Computed values

Li1 Mg1 Na1 Se2 in I-4m2 by TM => theoretical energy band gap 2.1 eV
H4 Rb4 S1 Se2 Te1 in Cm, fixed Cs₄H₄TeSSe₂ cell by HSE12s => theoretical direct band gap 3.342 eV
Co1 N1 Pd1 Pt2 in P4/mmm by r²SCAN+SOC => near-Fermi-level density of states (DOS, window half-width ≈ 0.2 eV) 0.754 states/eV per atom, largest local spin magnetic moment μ_spin 1.975 Bohr magnetons, largest single-atom μ_orb (magnitude) 0.084 Bohr magnetons
ordered Ba₂Mg₀.₅Cd₀.₅Bi₂ in Cm by DFT-PBEsol => mean atomic volume 39 Å³ per atom
α-titanium, uniaxial [1-100] strain of -2.4% by DFT-PBEsol => intrinsic resistivity at 300 K 53 μΩ cm [observed: unstrained Ti (P63/mmc): resistivity = 40 μΩ cm (273 K)]
Al1 As3 Ga2 in P3m1, at 2 GPa by DFT (r2SCAN) (remark: without LO-TO splitting) => highest phonon wavenumber at q = 0 (without LO–TO splitting) 381 1/cm
Hf1 Ta2 in P-62m by GAM => mean atomic volume 20 Å³ per atom
Ti4NiAl in I422 by DFT (LDA) => mean atomic volume 15 Å³ per atom
Co1 Cu1 Ti1 W1 in Pmmm, uniaxial [001] strain of -1% by hybrid DFT (HSE06) => frequency of the lowest Γ-point optical mode (negative values denote imaginary frequencies) 119.6 1/cm
Pb3 Se2 Te3 Zn2 in R3m by PET-OMat-S (machine-learned potential) => formation energy per atom -0.4 eV/atom
S2 Sc2 Te1 in Immm by DFT (r2SCAN) => distance from S to its farthest first-shell neighbor 2.578 Å
Hf1 Mg1 Rh1 Ru1 in F-43m by hybrid DFT (HSE06) (remark: without LO-TO splitting) => highest phonon wavenumber at q = 0 (without LO–TO splitting) 305 1/cm
N2 W1 Zn1 in P6₃/mmc by SevenNet-l3i5 (machine-learned potential) => formation energy per atom -0.2 eV/atom
Cu3 Mo1 Ti4 in P4/mmm by HSE12s => theoretical energy band gap 0.0 eV
SrTlAlTeSe3 in Aem2 by PET-OMAD-S (machine-learned potential) => polycrystalline shear modulus in the Voigt-Reuss-Hill approximation 13.95 GPa, E_Hill 35.75 GPa, Voigt-Reuss-Hill Poisson ratio ν_VRH 0.281, longitudinal wave speed c_L in a polycrystal 2.912 km s⁻¹, polycrystalline transverse sound velocity 1.607 km s⁻¹, elastic-constant Debye temperature T_D 171.6 K
ordered In₀.₂₅Al₀.₇₅P₀.₇₅As₀.₂₅ in Pmm2, -0.75% (001) biaxial strain by TM => mean atomic volume 22 Å³ per atom
C4 Ga1 Ta2 Ti1 in P2/m by PET-MAD-S 1.6 (machine-learned potential) => bulk modulus B 273 GPa
Pt10SiGe in P-1 by DFT (r2SCAN) (remark: doubtful: the cells may differ in a second way, such as a distortion that only some of them made, so their differences needn't come from the stated change) => mean atomic volume 15 Å³ per atom
LiLu2O3H in Immm by DFT-PBEsol => formation energy per atom -2.6 eV/atom
Co1 Si1 Y1 in P4/nmm by mBEEF => near-Fermi-level density of states (DOS, window half-width ≈ 0.2 eV) 0.411 states/eV per atom, largest local spin magnetic moment μ_spin 0.017 Bohr magnetons
Al1 Y2 Zn3 in Cm by PET-OMAD-S (machine-learned potential) => polycrystalline shear modulus in the Voigt-Reuss-Hill approximation 48.71 GPa, E_Hill 119.4 GPa, Voigt-Reuss-Hill Poisson ratio ν_VRH 0.226, longitudinal wave speed c_L in a polycrystal 4.918 km s⁻¹, polycrystalline transverse sound velocity 2.927 km s⁻¹, elastic-constant Debye temperature T_D 358.4 K
Ti3NbCN3 in P4mm by DFT-PBEsol => formation energy per atom -1.5 eV/atom
Al2 Au2 Cu1 Sc2 Zn1 in P-4m2 by WC => near-Fermi-level density of states (DOS, window half-width ≈ 0.2 eV) 0.241 states/eV per atom
Hg1 Li2 Se4 Si1 in I-4 by MS2 (remark: doubtful: it includes the strain energy of another functional's geometry) => formation energy per atom -0.8 eV/atom